When an O atom (bonded to 2 In and 3 Zn; to 2 In and 2 Zn without the defect; 3.75 Å from the defect) at interstitial H (charge +1; as a hydroxyl; nearest metals Zn at 2.4 Å, Zn at 2.5 Å, In at 2.6 Å, Ga at 2.9 Å and In at 3.0 Å) in a-InGaZnO₄ (cooling rate 3 K/ps) is calculated with r²SCAN (remark: such values missed their lab check; a learned potential made the glass; includes a lasting rearrangement of the glass), the electric quadrupole coupling constant C_Q of the O-17 nucleus is 2.43 MHz and the quadrupole asymmetry parameter η is 0.50.
We ran ωB97M-V//r2SCAN+rVV10 with a CCSD(T) cluster correction on the ligand transfer F* + Ga(CH3)3 → CH3* + GaF(CH3)2, which hands CH3 to a top Si atom (originally bonded to 3 O and 1 F) on α-cristobalite SiO2(101) with 4.9 F per nm² (1.63 nm² cell) (remark: r2SCAN+rVV10 missed its lab check on barriers) and found that its activation energy Ea, referenced to the adsorbed state is 1.19 eV, its TS energy relative to separated reactants is 0.78 eV, its backward barrier from the adsorbed product state is 1.05 eV and its overall activation energy with desorption included, taken as the largest climb from any state to a later one is 1.19 eV.
When the reaction O-H* + MoOCl4 → O-MoOCl3* + HCl at a full inhibitor layer of acetylacetone (enol) (bound by Hacac + OH* → C5H7O2* + H2O; 3.6 per nm²) on a-Al₂O₃ (7.2 OH/nm²) (1.11 nm² cell) is calculated with optB88-vdW//r2SCAN+rVV10 (remark: not checked against measurements; from a constrained structure, not a true saddle; one patch of a glass that a learned potential made; the adsorbed precursor is ionized, so this holds only at about one per cell; the slab has a lower form), the activation energy Ea referenced to the adsorbed state is 2.06 eV.
When a (111) superlattice of perovskite SrTiO3 and CaTiO3 (3 and 1 cation planes in turn, stress-free) is calculated with r2SCAN+rVV10 (remark: not checked against measurements), the excess energy over a mechanical mixture of 0.75 perovskite SrTiO₃ and 0.25 perovskite CaTiO₃ is 53.5 meV per formula unit.